Computed values

When monoclinic Ge5Sb8Si (Pm, monoclinic) is calculated with rev-vdW-DF2, the electronic DOS in a window of about ±0.4 eV centered on the Fermi energy is 0.362 states/eV per atom.